Calculated properties

With rVV10, we obtain for a sheet of SbSeCl in No. 11 (1 layer) an EA of 5.03 eV.
With PBEsol, we obtain for CaScAuTe₃(110) surface in No. 11 (10.9 Å film) a mean nearest-neighbor separation of 2.810 angstrom, a vertical distance between the film's topmost and bottommost nuclei of 10.07 angstrom and a shortest nearest-neighbor distance of 2.648 angstrom.